| formula | space group | theory | Im ε_inter at ħω = 0.5 eV | Im ε_inter at ħω = 0.75 eV | Im ε_inter at ħω = 1 eV | Im ε_inter at ħω = 1.25 eV | Im ε_inter at ħω = 1.5 eV | Im ε_inter at ħω = 2 eV |
|---|---|---|---|---|---|---|---|---|
| Ba2Au3Zn4Bi | P-4m2, tetragonal | r2SCAN | 81 | 46 | 37 | 28 | 26 | 18 |